First-principles data

Formula	Space group	Functional	Remark	Net magnetic moment [μB/atom]
ordered Ga0.5Al0.5SiO3	P1	r²SCAN	-	0.0
NdIn2Bi	P4/mmm	r²SCAN+rVV10	4f moments left out	0.0
KMg4BiAs2	R-3m	r²SCAN+rVV10	-	0.0
CsAgTe2	P4/nmm	r²SCAN	-	0.0
RhBC4N4	I-4m2	r²SCAN	-	0.0
CeFe4Ni8	I4/mmm	r²SCAN	-	1.2
La2Fe2I	P63/mmc	GGA-PBE	-	0.4
CsH3IF3	R3	GGA-PBE	-	0.0
Cs2PdBr4 (cesium tetrabromopalladate(II))	C2/m	r²SCAN	-	0.0
ordered Na0.5Li0.5LuO2	I-4m2	HSE	-	0.0
O1-nickel dioxide	-	r²SCAN	-	0.0
VMnBe4	F-43m	r²SCAN	-	0.0
LuNi4Pb	F-43m	r²SCAN	-	0.0
wolframite-type manganese molybdate	-	r²SCAN	-	0.0
MgCl2	Pnma	vdW-DF-cx	-	0.0
Fe3ZnH	Pm-3m	r²SCAN	-	1.4
Cs2CoPdF6	P4/mmm	r²SCAN+U	-	0.0
Ti13Sb3	Fm-3	GGA-PBE	-	0.0
MnInSn	P4/nmm	GGA-PBE	-	0.0
CePd6Sb	P63/mmc	r²SCAN	the magnetic order is undecided	0.1
AgCd2GaTe4	I-42m	HSE	-	0.0
TiNbAs	P4/nmm	r²SCAN	-	0.0
Pb3TiO6	R3	HSE	-	0.0
Li2MnOS	Pmma	r²SCAN	-	0.0